Relaxed structures from a DFT study of these cases:
- a 2-atom Mg cluster on bare NiAl(110)
- a single Mg adatom on bare NiAl(110)
- a 3-atom Mg cluster on bare NiAl(110)
- a 4-atom Mg cluster on bare NiAl(110)

They can include metastable forms and reference structures, such as a clean host or a free molecule. Learned potentials proposed many of the starting structures, and made any amorphous part.

A slab (Al32MgNi32), relaxed in r2SCAN+rVV10 with the first 32 atoms held:
65
Lattice="11.4299 0 0 -5.7149 8.0822 0 0 0 24.6" pbc="T T F"
Al 1.429 0 2
Al 4.286 0 2
Al 7.144 0 2
Al 10.001 0 2
Ni 0 2.021 2
Ni 2.858 2.021 2
Ni 5.715 2.021 2
Ni 8.572 2.021 2
Al -1.429 4.041 2
Al 1.429 4.041 2
Al 4.286 4.041 2
Al 7.144 4.041 2
Ni -2.858 6.062 2
Ni 0 6.062 2
Ni 2.858 6.062 2
Ni 5.715 6.062 2
Ni 0 0 4.021
Ni 2.858 0 4.021
Ni 5.715 0 4.021
Ni 8.572 0 4.021
Al -1.429 2.021 4.021
Al 1.429 2.021 4.021
Al 4.286 2.021 4.021
Al 7.144 2.021 4.021
Ni -2.858 4.041 4.021
Ni 0 4.041 4.021
Ni 2.858 4.041 4.021
Ni 5.715 4.041 4.021
Al -4.286 6.062 4.021
Al -1.429 6.062 4.021
Al 1.429 6.062 4.021
Al 4.286 6.062 4.021
Al 1.432 0 6.045
Al 4.286 0 6.048
Al 7.14 0.001 6.046
Al 10.001 0 6.048
Ni 0.005 2.011 6.02
Ni 2.856 2.018 6.014
Ni 5.717 2.018 6.015
Ni 8.567 2.012 6.02
Al -1.43 4.047 6.035
Al 1.429 4.041 6.03
Al 4.287 4.036 6.035
Al 7.144 4.041 6.03
Ni -2.86 6.065 6.015
Ni 0.001 6.065 6.014
Ni 2.853 6.071 6.02
Ni 5.72 6.071 6.02
Ni 2.841 4.02 7.94
Ni 5.732 4.02 7.941
Ni 0.017 4.063 7.939
Ni 8.555 4.063 7.941
Ni 0.009 0.001 7.998
Ni 2.857 0.001 7.958
Ni 5.715 0 7.958
Ni 8.565 0 7.998
Al 1.423 2.022 8.143
Al 4.287 2.017 8.135
Al 7.149 2.022 8.145
Al -1.429 2.091 8.067
Al 4.287 5.992 8.067
Al -1.43 6.066 8.135
Al 1.434 6.061 8.143
Al 7.138 6.06 8.145
Mg 10.002 0 10.03

A slab (Al32MgNi32), relaxed in RPBE with the first 32 atoms held:
65
Lattice="11.4299 0 0 -5.7149 8.0822 0 0 0 24.6" pbc="T T F"
Al 1.429 0 2
Al 4.286 0 2
Al 7.144 0 2
Al 10.001 0 2
Ni 0 2.021 2
Ni 2.858 2.021 2
Ni 5.715 2.021 2
Ni 8.572 2.021 2
Al -1.429 4.041 2
Al 1.429 4.041 2
Al 4.286 4.041 2
Al 7.144 4.041 2
Ni -2.858 6.062 2
Ni 0 6.062 2
Ni 2.858 6.062 2
Ni 5.715 6.062 2
Ni 0 0 4.021
Ni 2.858 0 4.021
Ni 5.715 0 4.021
Ni 8.572 0 4.021
Al -1.429 2.021 4.021
Al 1.429 2.021 4.021
Al 4.286 2.021 4.021
Al 7.144 2.021 4.021
Ni -2.858 4.041 4.021
Ni 0 4.041 4.021
Ni 2.858 4.041 4.021
Ni 5.715 4.041 4.021
Al -4.286 6.062 4.021
Al -1.429 6.062 4.021
Al 1.429 6.062 4.021
Al 4.286 6.062 4.021
Al 1.431 0 6.13
Al 4.286 0 6.132
Al 7.141 0 6.13
Al 10.001 0 6.13
Ni 0.004 2.012 6.081
Ni 2.856 2.017 6.075
Ni 5.717 2.017 6.075
Ni 8.569 2.013 6.081
Al -1.429 4.046 6.112
Al 1.429 4.041 6.109
Al 4.286 4.036 6.112
Al 7.144 4.041 6.109
Ni -2.859 6.066 6.075
Ni 0.002 6.066 6.075
Ni 2.854 6.07 6.081
Ni 5.719 6.07 6.081
Ni 2.857 0 8.117
Ni 5.715 0 8.117
Ni 2.842 4.02 8.091
Ni 5.731 4.02 8.091
Ni -2.873 4.062 8.091
Ni 0.016 4.062 8.091
Ni 0.006 0 8.16
Ni 8.567 0 8.16
Al -1.429 2.083 8.203
Al 4.286 6 8.203
Al 1.423 2.022 8.293
Al 4.286 2.016 8.284
Al 7.149 2.022 8.293
Al -1.429 6.067 8.284
Al 1.434 6.061 8.293
Al 7.138 6.061 8.293
Mg 10.001 0 10.254

A slab (Al32Mg2Ni32, net moment 0.2 μB), relaxed in r2SCAN+rVV10 with the first 32 atoms held:
66
Lattice="11.4299 0 0 -5.7149 8.0822 0 0 0 24.6" pbc="T T F"
Al 1.429 0 2
Al 4.286 0 2
Al 7.144 0 2
Al 10.001 0 2
Ni 0 2.021 2
Ni 2.858 2.021 2
Ni 5.715 2.021 2
Ni 8.572 2.021 2
Al -1.429 4.041 2
Al 1.429 4.041 2
Al 4.286 4.041 2
Al 7.144 4.041 2
Ni -2.858 6.062 2
Ni 0 6.062 2
Ni 2.858 6.062 2
Ni 5.715 6.062 2
Ni 0 0 4.021
Ni 2.858 0 4.021
Ni 5.715 0 4.021
Ni 8.572 0 4.021
Al -1.429 2.021 4.021
Al 1.429 2.021 4.021
Al 4.286 2.021 4.021
Al 7.144 2.021 4.021
Ni -2.858 4.041 4.021
Ni 0 4.041 4.021
Ni 2.858 4.041 4.021
Ni 5.715 4.041 4.021
Al -4.286 6.062 4.021
Al -1.429 6.062 4.021
Al 1.429 6.062 4.021
Al 4.286 6.062 4.021
Al 1.429 0.005 6.045
Ni -0.002 2.021 6.015
Ni 2.86 2.021 6.016
Ni 5.693 2.021 6.017
Ni 8.595 2.021 6.017
Al -1.424 4.044 6.036
Al 1.429 4.037 6.045
Al 4.282 4.044 6.037
Al 7.143 4.052 6.031
Ni -2.854 6.061 6.019
Ni -0.004 6.062 6.019
Ni 2.861 6.062 6.019
Ni 5.711 6.062 6.019
Al -1.433 8.08 6.036
Al 1.429 8.072 6.031
Al 4.29 8.08 6.037
Ni 2.872 0.017 7.952
Ni 11.415 0.016 7.951
Al 7.144 2.021 7.954
Ni -0.014 4.025 7.952
Ni 2.872 4.026 7.951
Ni -2.846 4.06 7.977
Ni 5.704 4.061 7.979
Ni -0.011 8.064 7.977
Ni 2.868 8.063 7.979
Al 1.429 2.021 8.132
Al 1.429 6.01 8.101
Al -4.286 6.114 8.101
Al -1.429 6.062 8.145
Al 4.286 6.062 8.145
Al 4.296 2.021 8.15
Al 9.991 2.021 8.15
Mg 7.138 0.215 10.053
Mg 7.151 3.827 10.053

A slab (Al32Mg2Ni32, net moment 0.2 μB), relaxed in r2SCAN+rVV10 with the first 32 atoms held:
66
Lattice="11.4299 0 0 -5.7149 8.0822 0 0 0 24.6" pbc="T T F"
Al 1.429 0 2
Al 4.286 0 2
Al 7.144 0 2
Al 10.001 0 2
Ni 0 2.021 2
Ni 2.858 2.021 2
Ni 5.715 2.021 2
Ni 8.572 2.021 2
Al -1.429 4.041 2
Al 1.429 4.041 2
Al 4.286 4.041 2
Al 7.144 4.041 2
Ni -2.858 6.062 2
Ni 0 6.062 2
Ni 2.858 6.062 2
Ni 5.715 6.062 2
Ni 0 0 4.021
Ni 2.858 0 4.021
Ni 5.715 0 4.021
Ni 8.572 0 4.021
Al -1.429 2.021 4.021
Al 1.429 2.021 4.021
Al 4.286 2.021 4.021
Al 7.144 2.021 4.021
Ni -2.858 4.041 4.021
Ni 0 4.041 4.021
Ni 2.858 4.041 4.021
Ni 5.715 4.041 4.021
Al -4.286 6.062 4.021
Al -1.429 6.062 4.021
Al 1.429 6.062 4.021
Al 4.286 6.062 4.021
Al 1.424 0.003 6.037
Al 4.287 0.012 6.03
Al 7.148 0.003 6.037
Ni 0.003 2.021 6.017
Ni 2.854 2.021 6.018
Ni 5.719 2.021 6.018
Ni 8.569 2.021 6.018
Al -1.43 4.03 6.03
Al 1.434 4.039 6.037
Al 4.287 4.045 6.046
Al 7.14 4.038 6.038
Ni -2.883 6.063 6.013
Ni 0.025 6.061 6.013
Ni 2.856 6.062 6.016
Ni 5.716 6.062 6.015
Al 4.286 8.079 6.046
Al -1.43 6.062 7.941
Ni 2.849 0.02 7.978
Ni 5.724 0.019 7.977
Ni 0.01 4.021 7.977
Ni 8.565 4.022 7.977
Ni 2.844 4.056 7.953
Ni 5.728 4.056 7.952
Ni -5.702 8.068 7.953
Ni 2.844 8.068 7.952
Al 1.429 2.021 8.141
Al 7.144 2.021 8.144
Al 10 1.972 8.104
Al 4.287 2.069 8.104
Al -4.277 6.061 8.148
Al 1.419 6.063 8.149
Al 4.286 6.062 8.132
Mg -1.416 4.293 10.061
Mg -1.429 7.83 10.061

A slab (Al32Mg2Ni32), relaxed in RPBE with the first 32 atoms held:
66
Lattice="11.4299 0 0 -5.7149 8.0822 0 0 0 24.6" pbc="T T F"
Al 1.429 0 2
Al 4.286 0 2
Al 7.144 0 2
Al 10.001 0 2
Ni 0 2.021 2
Ni 2.858 2.021 2
Ni 5.715 2.021 2
Ni 8.572 2.021 2
Al -1.429 4.041 2
Al 1.429 4.041 2
Al 4.286 4.041 2
Al 7.144 4.041 2
Ni -2.858 6.062 2
Ni 0 6.062 2
Ni 2.858 6.062 2
Ni 5.715 6.062 2
Ni 0 0 4.021
Ni 2.858 0 4.021
Ni 5.715 0 4.021
Ni 8.572 0 4.021
Al -1.429 2.021 4.021
Al 1.429 2.021 4.021
Al 4.286 2.021 4.021
Al 7.144 2.021 4.021
Ni -2.858 4.041 4.021
Ni 0 4.041 4.021
Ni 2.858 4.041 4.021
Ni 5.715 4.041 4.021
Al -4.286 6.062 4.021
Al -1.429 6.062 4.021
Al 1.429 6.062 4.021
Al 4.286 6.062 4.021
Al 1.425 0.004 6.121
Al 4.286 0.01 6.109
Al 7.147 0.004 6.121
Ni 0.002 2.022 6.09
Ni 2.856 2.019 6.09
Ni 5.717 2.019 6.089
Ni 8.571 2.022 6.09
Al -1.429 4.032 6.109
Al 1.432 4.038 6.121
Al 4.286 4.045 6.129
Al 7.14 4.038 6.122
Ni -2.879 6.062 6.076
Ni 0.022 6.062 6.076
Ni 2.855 6.062 6.081
Ni 5.718 6.062 6.081
Al 4.286 8.079 6.128
Ni 2.851 0.018 8.142
Ni 5.722 0.018 8.142
Ni 0.007 4.024 8.141
Ni 8.566 4.024 8.142
Ni 2.844 4.056 8.11
Ni 5.728 4.056 8.11
Al -1.429 6.062 8.058
Ni -5.701 8.068 8.11
Ni 2.844 8.068 8.11
Al 1.429 2.021 8.306
Al 7.144 2.021 8.305
Al 10.002 1.98 8.261
Al 4.286 2.062 8.261
Al -4.275 6.062 8.314
Al 1.418 6.062 8.314
Al 4.286 6.062 8.287
Mg -1.424 4.35 10.309
Mg -1.429 7.774 10.309

A slab (Al32Mg3Ni32), relaxed in r2SCAN+rVV10 with the first 32 atoms held:
67
Lattice="11.4299 0 0 -5.7149 8.0822 0 0 0 24.6" pbc="T T F"
Al 1.429 0 2
Al 4.286 0 2
Al 7.144 0 2
Al 10.001 0 2
Ni 0 2.021 2
Ni 2.858 2.021 2
Ni 5.715 2.021 2
Ni 8.572 2.021 2
Al -1.429 4.041 2
Al 1.429 4.041 2
Al 4.286 4.041 2
Al 7.144 4.041 2
Ni -2.858 6.062 2
Ni 0 6.062 2
Ni 2.858 6.062 2
Ni 5.715 6.062 2
Ni 0 0 4.021
Ni 2.858 0 4.021
Ni 5.715 0 4.021
Ni 8.572 0 4.021
Al -1.429 2.021 4.021
Al 1.429 2.021 4.021
Al 4.286 2.021 4.021
Al 7.144 2.021 4.021
Ni -2.858 4.041 4.021
Ni 0 4.041 4.021
Ni 2.858 4.041 4.021
Ni 5.715 4.041 4.021
Al -4.286 6.062 4.021
Al -1.429 6.062 4.021
Al 1.429 6.062 4.021
Al 4.286 6.062 4.021
Ni -0.018 2.003 6.008
Ni 2.857 2.021 6.004
Ni 5.733 2.002 6.008
Ni 8.573 2.003 6.024
Al -1.428 4.031 6.042
Al 1.422 4.043 6.028
Al 4.292 4.042 6.029
Al 7.143 4.029 6.044
Ni -2.857 6.057 6.025
Ni -0.001 6.061 6.036
Ni 2.857 6.05 6.034
Ni 5.716 6.059 6.035
Al -4.286 8.069 6.043
Al -1.428 8.068 6.042
Al 1.43 8.068 6.05
Al 4.285 8.069 6.051
Al 1.408 2.037 7.994
Al 4.305 2.034 7.993
Ni -0.002 4.026 7.957
Ni 2.857 4.049 7.978
Ni 5.715 4.028 7.964
Ni 8.572 3.992 7.955
Ni -2.857 8.027 8.022
Ni -0.006 8.056 8.007
Ni 2.858 8.068 7.968
Ni 5.723 8.055 8.009
Al 7.136 1.995 8.147
Al 10.01 1.996 8.147
Al -1.43 5.998 8.128
Al 7.148 5.999 8.126
Al 1.424 6.053 8.148
Al 4.288 6.055 8.146
Mg 1.342 0.217 10.169
Mg 4.391 0.206 10.17
Mg 2.853 3.054 10.289

A slab (Al32Mg3Ni32, net moment 0.3 μB), relaxed in r2SCAN+rVV10 with the first 32 atoms held:
67
Lattice="11.4299 0 0 -5.7149 8.0822 0 0 0 24.6" pbc="T T F"
Al 1.429 0 2
Al 4.286 0 2
Al 7.144 0 2
Al 10.001 0 2
Ni 0 2.021 2
Ni 2.858 2.021 2
Ni 5.715 2.021 2
Ni 8.572 2.021 2
Al -1.429 4.041 2
Al 1.429 4.041 2
Al 4.286 4.041 2
Al 7.144 4.041 2
Ni -2.858 6.062 2
Ni 0 6.062 2
Ni 2.858 6.062 2
Ni 5.715 6.062 2
Ni 0 0 4.021
Ni 2.858 0 4.021
Ni 5.715 0 4.021
Ni 8.572 0 4.021
Al -1.429 2.021 4.021
Al 1.429 2.021 4.021
Al 4.286 2.021 4.021
Al 7.144 2.021 4.021
Ni -2.858 4.041 4.021
Ni 0 4.041 4.021
Ni 2.858 4.041 4.021
Ni 5.715 4.041 4.021
Al -4.286 6.062 4.021
Al -1.429 6.062 4.021
Al 1.429 6.062 4.021
Al 4.286 6.062 4.021
Al 1.432 0.008 6.04
Al 9.992 0.017 6.036
Ni -0.002 2.019 6.021
Ni 2.862 2.02 6.029
Ni 5.717 2.013 6.033
Ni 8.569 2.029 6.021
Al 1.422 4.034 6.028
Al 4.293 4.033 6.024
Al -1.429 4.051 6.037
Al 7.139 4.05 6.043
Ni -2.857 6.073 6.025
Ni -0.001 6.076 6.018
Ni 2.839 6.055 5.997
Ni 5.736 6.072 6.005
Al 4.291 0.001 6.055
Al 7.15 0.006 6.055
Ni -0.004 4.043 7.942
Ni -2.856 4.085 7.948
Al 4.282 6.085 7.933
Ni -0.003 0.034 7.977
Ni 2.863 4.015 7.962
Ni 5.692 4.059 7.994
Ni -2.871 8.076 7.959
Ni 0.029 8.074 8.014
Ni 8.578 0.049 8.057
Al 1.424 2.025 8.146
Al 4.295 1.984 8.13
Al -1.429 2.078 8.125
Al 7.139 2.093 8.096
Al 1.437 6.006 8.065
Al -1.417 6.071 8.144
Al 7.122 6.081 8.154
Mg 4.18 4.372 10.098
Mg 1.384 8.018 10.149
Mg 4.471 7.784 10.172

A slab (Al32Mg3Ni32, net moment 0.5 μB), relaxed in r2SCAN+rVV10 with the first 32 atoms held:
67
Lattice="11.4299 0 0 -5.7149 8.0822 0 0 0 24.6" pbc="T T F"
Al 1.429 0 2
Al 4.286 0 2
Al 7.144 0 2
Al 10.001 0 2
Ni 0 2.021 2
Ni 2.858 2.021 2
Ni 5.715 2.021 2
Ni 8.572 2.021 2
Al -1.429 4.041 2
Al 1.429 4.041 2
Al 4.286 4.041 2
Al 7.144 4.041 2
Ni -2.858 6.062 2
Ni 0 6.062 2
Ni 2.858 6.062 2
Ni 5.715 6.062 2
Ni 0 0 4.021
Ni 2.858 0 4.021
Ni 5.715 0 4.021
Ni 8.572 0 4.021
Al -1.429 2.021 4.021
Al 1.429 2.021 4.021
Al 4.286 2.021 4.021
Al 7.144 2.021 4.021
Ni -2.858 4.041 4.021
Ni 0 4.041 4.021
Ni 2.858 4.041 4.021
Ni 5.715 4.041 4.021
Al -4.286 6.062 4.021
Al -1.429 6.062 4.021
Al 1.429 6.062 4.021
Al 4.286 6.062 4.021
Al 4.292 0.001 6.041
Al 7.142 0.006 6.041
Al 9.994 -0.001 6.043
Ni -0.007 2.019 6.018
Ni 2.866 2.019 6.018
Ni 5.707 2.022 6.018
Ni 8.579 2.023 6.018
Al -1.422 4.043 6.043
Al 1.43 4.035 6.041
Al 4.281 4.041 6.041
Al 7.142 4.052 6.043
Ni -2.847 6.061 6.022
Ni -0.003 6.062 6.019
Ni 2.86 6.062 6.019
Ni 5.704 6.063 6.022
Al -4.285 8.072 6.043
Ni 5.717 0.02 7.993
Ni 8.565 0.022 7.998
Ni 0.007 4.02 7.997
Ni 2.856 4.022 7.994
Ni -2.832 4.064 7.952
Ni 5.689 4.067 7.952
Ni -2.832 8.057 7.952
Ni 5.689 8.059 7.952
Al 1.432 1.946 8.06
Al 7.14 2.095 8.061
Al -4.286 6.062 8.134
Al 1.429 6.062 8.052
Al -1.429 2.021 8.151
Al 4.286 2.021 8.155
Al -1.401 6.062 8.159
Al 4.258 6.062 8.158
Mg 7.117 0.115 10.138
Mg 1.45 3.926 10.137
Mg 1.446 6.062 12.161

A slab (Al32Mg3Ni32), relaxed in RPBE with the first 32 atoms held:
67
Lattice="11.4299 0 0 -5.7149 8.0822 0 0 0 24.6" pbc="T T F"
Al 1.429 0 2
Al 4.286 0 2
Al 7.144 0 2
Al 10.001 0 2
Ni 0 2.021 2
Ni 2.858 2.021 2
Ni 5.715 2.021 2
Ni 8.572 2.021 2
Al -1.429 4.041 2
Al 1.429 4.041 2
Al 4.286 4.041 2
Al 7.144 4.041 2
Ni -2.858 6.062 2
Ni 0 6.062 2
Ni 2.858 6.062 2
Ni 5.715 6.062 2
Ni 0 0 4.021
Ni 2.858 0 4.021
Ni 5.715 0 4.021
Ni 8.572 0 4.021
Al -1.429 2.021 4.021
Al 1.429 2.021 4.021
Al 4.286 2.021 4.021
Al 7.144 2.021 4.021
Ni -2.858 4.041 4.021
Ni 0 4.041 4.021
Ni 2.858 4.041 4.021
Ni 5.715 4.041 4.021
Al -4.286 6.062 4.021
Al -1.429 6.062 4.021
Al 1.429 6.062 4.021
Al 4.286 6.062 4.021
Ni -0.013 2.002 6.069
Ni 2.858 2.023 6.065
Ni 5.728 2.002 6.069
Ni 8.572 2.004 6.087
Al -1.427 4.029 6.123
Al 1.423 4.042 6.108
Al 4.293 4.042 6.108
Al 7.141 4.029 6.123
Ni -2.858 6.057 6.089
Ni -0.002 6.061 6.103
Ni 2.858 6.051 6.098
Ni 5.717 6.061 6.102
Al -4.287 8.069 6.123
Al -1.428 8.069 6.123
Al 1.43 8.069 6.134
Al 4.286 8.069 6.135
Al 1.414 2.028 8.126
Al 4.3 2.028 8.126
Ni 0.001 4.025 8.114
Ni 2.858 4.047 8.135
Ni 5.713 4.025 8.114
Ni 8.572 3.988 8.104
Ni 2.857 8.068 8.124
Ni -2.858 8.022 8.178
Ni -0.009 8.053 8.17
Ni 5.725 8.053 8.17
Al 7.133 1.994 8.3
Al 10.012 1.993 8.3
Al -1.431 5.997 8.273
Al 7.145 5.997 8.274
Al 1.426 6.053 8.299
Al 4.289 6.054 8.299
Mg 1.331 0.221 10.385
Mg 4.392 0.22 10.384
Mg 2.858 3.066 10.501

A slab (Al32Mg3Ni32), relaxed in RPBE with the first 32 atoms held:
67
Lattice="11.4299 0 0 -5.7149 8.0822 0 0 0 24.6" pbc="T T F"
Al 1.429 0 2
Al 4.286 0 2
Al 7.144 0 2
Al 10.001 0 2
Ni 0 2.021 2
Ni 2.858 2.021 2
Ni 5.715 2.021 2
Ni 8.572 2.021 2
Al -1.429 4.041 2
Al 1.429 4.041 2
Al 4.286 4.041 2
Al 7.144 4.041 2
Ni -2.858 6.062 2
Ni 0 6.062 2
Ni 2.858 6.062 2
Ni 5.715 6.062 2
Ni 0 0 4.021
Ni 2.858 0 4.021
Ni 5.715 0 4.021
Ni 8.572 0 4.021
Al -1.429 2.021 4.021
Al 1.429 2.021 4.021
Al 4.286 2.021 4.021
Al 7.144 2.021 4.021
Ni -2.858 4.041 4.021
Ni 0 4.041 4.021
Ni 2.858 4.041 4.021
Ni 5.715 4.041 4.021
Al -4.286 6.062 4.021
Al -1.429 6.062 4.021
Al 1.429 6.062 4.021
Al 4.286 6.062 4.021
Al 4.292 0 6.123
Al 7.144 0.006 6.122
Al 9.994 0 6.124
Ni -0.006 2.018 6.076
Ni 2.864 2.018 6.076
Ni 5.709 2.023 6.076
Ni 8.579 2.024 6.076
Al -1.422 4.041 6.124
Al 1.428 4.035 6.122
Al 4.28 4.042 6.123
Al 7.144 4.052 6.122
Ni -2.846 6.062 6.081
Ni 0.001 6.062 6.08
Ni 2.857 6.061 6.08
Ni 5.703 6.062 6.081
Al -4.286 8.072 6.122
Ni -2.833 4.067 8.104
Ni 5.69 4.067 8.103
Ni -2.833 8.057 8.103
Ni 5.69 8.057 8.104
Ni 5.719 0.021 8.151
Ni 8.566 0.021 8.153
Al 1.428 1.949 8.192
Al 7.144 2.092 8.193
Ni 0.006 4.021 8.153
Ni 2.853 4.021 8.151
Al 1.429 6.062 8.193
Al -1.429 2.021 8.299
Al 4.286 2.021 8.299
Al -4.286 6.062 8.279
Al -1.4 6.061 8.307
Al 4.258 6.063 8.307
Mg 7.129 0.119 10.35
Mg 1.441 3.922 10.35
Mg 1.437 6.062 12.415

A slab (Al32Mg4Ni32), relaxed in r2SCAN+rVV10 with the first 32 atoms held:
68
Lattice="11.4299 0 0 -5.7149 8.0822 0 0 0 24.6" pbc="T T F"
Al 1.429 0 2
Al 4.286 0 2
Al 7.144 0 2
Al 10.001 0 2
Ni 0 2.021 2
Ni 2.858 2.021 2
Ni 5.715 2.021 2
Ni 8.572 2.021 2
Al -1.429 4.041 2
Al 1.429 4.041 2
Al 4.286 4.041 2
Al 7.144 4.041 2
Ni -2.858 6.062 2
Ni 0 6.062 2
Ni 2.858 6.062 2
Ni 5.715 6.062 2
Ni 0 0 4.021
Ni 2.858 0 4.021
Ni 5.715 0 4.021
Ni 8.572 0 4.021
Al -1.429 2.021 4.021
Al 1.429 2.021 4.021
Al 4.286 2.021 4.021
Al 7.144 2.021 4.021
Ni -2.858 4.041 4.021
Ni 0 4.041 4.021
Ni 2.858 4.041 4.021
Ni 5.715 4.041 4.021
Al -4.286 6.062 4.021
Al -1.429 6.062 4.021
Al 1.429 6.062 4.021
Al 4.286 6.062 4.021
Al 7.152 0.014 6.038
Al 9.993 0.013 6.039
Ni 0 2.021 6.036
Ni 2.857 2.013 6.04
Ni 5.715 2.021 6.034
Ni 8.573 2.029 6.04
Al -1.425 4.044 6.043
Al 1.437 4.028 6.039
Al 4.278 4.028 6.038
Al 7.142 4.044 6.04
Ni -2.857 6.062 6.034
Ni -0.012 6.062 6.013
Ni 2.858 6.062 5.964
Ni 5.727 6.062 6.013
Al -4.29 8.08 6.043
Al -1.427 8.08 6.04
Al 1.452 6.063 7.947
Al 4.263 6.061 7.947
Ni 5.724 0.002 7.982
Ni 11.417 0.001 7.989
Ni 0.013 4.041 7.989
Ni 5.706 4.04 7.982
Ni -2.858 4.075 7.955
Ni -2.857 8.049 7.955
Ni 8.571 0.057 8.058
Al 1.419 1.97 8.136
Al 4.296 1.97 8.134
Al -1.419 2.071 8.136
Al 7.134 2.072 8.135
Ni 2.859 3.985 8.058
Al -1.4 6.061 8.162
Al 7.115 6.063 8.162
Mg 1.32 4.336 10.162
Mg 4.428 4.32 10.158
Mg 1.287 7.803 10.158
Mg 4.396 7.788 10.162

A slab (Al32Mg4Ni32), relaxed in r2SCAN+rVV10 with the first 32 atoms held:
68
Lattice="11.4299 0 0 -5.7149 8.0822 0 0 0 24.6" pbc="T T F"
Al 1.429 0 2
Al 4.286 0 2
Al 7.144 0 2
Al 10.001 0 2
Ni 0 2.021 2
Ni 2.858 2.021 2
Ni 5.715 2.021 2
Ni 8.572 2.021 2
Al -1.429 4.041 2
Al 1.429 4.041 2
Al 4.286 4.041 2
Al 7.144 4.041 2
Ni -2.858 6.062 2
Ni 0 6.062 2
Ni 2.858 6.062 2
Ni 5.715 6.062 2
Ni 0 0 4.021
Ni 2.858 0 4.021
Ni 5.715 0 4.021
Ni 8.572 0 4.021
Al -1.429 2.021 4.021
Al 1.429 2.021 4.021
Al 4.286 2.021 4.021
Al 7.144 2.021 4.021
Ni -2.858 4.041 4.021
Ni 0 4.041 4.021
Ni 2.858 4.041 4.021
Ni 5.715 4.041 4.021
Al -4.286 6.062 4.021
Al -1.429 6.062 4.021
Al 1.429 6.062 4.021
Al 4.286 6.062 4.021
Al 1.437 0.013 6.04
Al 4.278 0.013 6.039
Ni 0 2.021 6.034
Ni 2.857 2.029 6.039
Ni 5.715 2.021 6.034
Ni 8.573 2.012 6.039
Al -1.437 4.029 6.04
Al 1.426 4.045 6.042
Al 4.289 4.044 6.042
Al 7.152 4.028 6.039
Ni -2.857 6.062 5.967
Ni 0.011 6.062 6.015
Ni 2.858 6.062 6.034
Ni 5.704 6.062 6.015
Al 1.426 8.079 6.042
Al 4.289 8.079 6.042
Ni 0.012 0.002 7.988
Ni 5.704 0.002 7.986
Ni -0.011 4.04 7.988
Ni 5.726 4.04 7.986
Ni 2.856 4.075 7.956
Al -4.264 6.061 7.951
Al -1.451 6.063 7.951
Ni 2.859 8.049 7.956
Ni 2.857 0.057 8.06
Al 7.134 1.97 8.134
Al 10.011 1.97 8.136
Al 1.419 2.071 8.136
Al 4.296 2.072 8.134
Ni 8.573 3.985 8.06
Al 1.4 6.062 8.162
Al 4.315 6.062 8.162
Mg -1.302 4.329 10.162
Mg 7.014 4.316 10.16
Mg -4.413 7.795 10.162
Mg -1.299 7.808 10.16

A slab (Al32Mg4Ni32), relaxed in r2SCAN+rVV10 with the first 32 atoms held:
68
Lattice="11.4299 0 0 -5.7149 8.0822 0 0 0 24.6" pbc="T T F"
Al 1.429 0 2
Al 4.286 0 2
Al 7.144 0 2
Al 10.001 0 2
Ni 0 2.021 2
Ni 2.858 2.021 2
Ni 5.715 2.021 2
Ni 8.572 2.021 2
Al -1.429 4.041 2
Al 1.429 4.041 2
Al 4.286 4.041 2
Al 7.144 4.041 2
Ni -2.858 6.062 2
Ni 0 6.062 2
Ni 2.858 6.062 2
Ni 5.715 6.062 2
Ni 0 0 4.021
Ni 2.858 0 4.021
Ni 5.715 0 4.021
Ni 8.572 0 4.021
Al -1.429 2.021 4.021
Al 1.429 2.021 4.021
Al 4.286 2.021 4.021
Al 7.144 2.021 4.021
Ni -2.858 4.041 4.021
Ni 0 4.041 4.021
Ni 2.858 4.041 4.021
Ni 5.715 4.041 4.021
Al -4.286 6.062 4.021
Al -1.429 6.062 4.021
Al 1.429 6.062 4.021
Al 4.286 6.062 4.021
Al 1.449 0.002 6.006
Al 4.293 0.015 6.034
Al 7.138 0.015 6.034
Al 9.981 0.002 6.006
Ni 0 2.028 6.01
Ni 2.871 2.042 6.018
Ni 5.715 2.048 6.025
Ni 8.559 2.042 6.018
Al 4.27 4.054 6.045
Al 7.159 4.054 6.044
Ni -2.835 6.06 6.03
Ni 0 6.066 6.024
Ni 2.836 6.06 6.032
Ni 5.714 6.058 6.045
Al -1.425 4.049 6.063
Al 1.424 4.048 6.064
Ni 2.873 0.02 7.944
Ni 5.715 0.042 7.949
Ni 8.559 0.02 7.948
Ni 5.715 8.075 7.894
Al 1.432 1.988 8.032
Al 9.997 1.991 8.029
Ni -2.855 4.061 8.044
Ni 2.853 4.059 8.045
Ni 5.715 4.055 7.959
Al 4.283 2.031 8.144
Al 7.147 2.031 8.145
Ni -0.001 4.09 8.064
Al -4.259 6.102 8.091
Al -1.422 6.125 8.132
Al 1.422 6.125 8.131
Al 4.26 6.099 8.096
Mg -1.525 3.808 10.213
Mg 1.509 3.815 10.21
Mg -0.035 0.41 10.28
Mg 5.73 4.78 10.301
